1. ThAg2 (P6/mmm), (10-11) surface, 10.3 Å film: PET-OMat-S (machine-learned potential) γ_surf 0.9 J/m²
2. wurtzite MgTe(10-10) surface, 16.0 Å film: PBEsol EA 3.7 eV
3. CaBi2(0 1 0) surface (Cmcm), 8.4 Å film: PET-OMAD-S (machine-learned potential) γ_surf 0.6 J/m²
4. W3Ni(1 1 1) surface (Pm-3m), 4.5 Å film: optB88-vdW average DOS within approximately ±0.2 eV of the Fermi level 1.119 states/eV per atom
5. ordered W0.5Mo0.5O3 (Pmn21), two-dimensional (2D) nanosheet, 1 layer: rev-vdW-DF2 m_h* (harmonic average over directions) 1.207 mₑ
6. ZrCl, two-dimensional (2D) nanosheet: PBEsol length of lattice vector a 3.391 Å, vertical distance between the top and bottom atoms 5.824 Å
7. Ge3Si (P3m1), As substituting for Si (site 2 of 2), 1 in 8: r²SCAN theoretical E_LUMO − E_HOMO 0.000 eV
8. La2ScAlO6(11-20) surface (R-3), 11.1 Å film: PBE VBM depth below vacuum 5.9 eV
9. HfZr2S6 (P-3m1), neutral H interstitial, 36-atom cell, from the pure elements: PBE (remark: doubtful: it includes the strain energy of another functional's geometry) energy of formation 0.8 eV
10. filled skutterudite LaFe4Sb12: PBE maximum local spin moment 0.132 μ_B
11. GdRuPdSi2(1 0 0) surface (I-4m2), 6.1 Å film: PBE maximum local spin moment 6.964 μ_B
12. ZrSn2GeO8 (Pm): WC (remark: doubtful: it includes the strain energy of another functional's geometry) ΔE_mix vs. P2/m Sn3GeO8 and P2/m Zr3GeO8 3.633 meV atom⁻¹
13. CO2, (0001) film, about 8 Å thick: PBE+D3(BJ) VBM depth below vacuum 8.8 eV
14. HfZrCN (P3m1), neutral C monovacancy, 36-atom cell: PBEsol mean outward relaxation of the nearest neighbours around the defect 0.080 Å, largest displacement of a host atom 0.165 Å
15. ordered Ge0.875Si0.125 (Cmm2), neutral Ge monovacancy (site 3 of 5), 32-atom cell: PBEsol mean outward relaxation of the nearest neighbours around the defect -0.353 Å, largest displacement of a host atom 0.385 Å
16. ordered BiSeI0.5Br0.5 (Pmn21): PET-OMAD-S (machine-learned potential) V/N 31 A^3/atom